Calculated properties

With HSE06 + Boltzmann transport with a constant mean free path, we obtain for V5SiB2 (I4/mcm) (r2SCAN structure) (remark: the same calculation in r2SCAN missed its lab check) a Hall carrier concentration n$_H$ at 295 K (from the magnitude of the mean R$_H$) of 1.36 ×10²² cm⁻³ and a Hall mobility μ$_H$ at 295 K per nanometer of mean free path of 2.76 cm²/Vs.

With scalar-relativistic MP2, we obtain for an isolated neutral Si–Pb atom pair (lowest electronic state found, unrestricted calculation) (remark: unlike r2SCAN's) a number of excess majority-spin electrons at a distance of 2 Å of 0.00.

Calculations on the reaction SiF4(g) → SiF3* + F* (dissociative adsorption) at the two atoms of one dimer (bare Si and bare Si) on Si(001) 2x1 (rest of the surface covered with Cl) (cell area 2.36 nm²) with rev-vdW-DF2//r²SCAN+rVV10 (remark: not checked against measurements) yield a binding energy of the reactant to the surface (negative if bound) of -0.30 eV and a reaction energy ΔE$_r$ with respect to the isolated reactants of -1.64 eV.

With r²SCAN, we obtain for Si on O's site in rhombohedral YOF (R-3m) (remark: this charge state isn't settled) a d$_{min}$(Si–Y), q = -1 of 2.55 Å, a magnitude of the Si displacement from its lattice site for defect charge -1 of 0.50 Å, a d$_{min}$(Si–Y), q = -2 of 2.52 Å, a magnitude of the Si displacement from its lattice site for defect charge -2 of 0.62 Å, a d$_{min}$(Si–Y), q = -3 of 2.53 Å and a magnitude of the Si displacement from its lattice site for defect charge -3 of 0.63 Å.